Ba3SrNi (Cc) was studied in r2SCAN+rVV10, where its stiffness coefficient c44 equals 9.1 GPa, its stiffness coefficient c55 equals 9.3 GPa, its stiffness coefficient c66 equals 4.4 GPa, its stiffness coefficient c15 equals 0.9 GPa, its stiffness coefficient c25 equals 0.5 GPa and its stiffness coefficient c35 equals 1.4 GPa.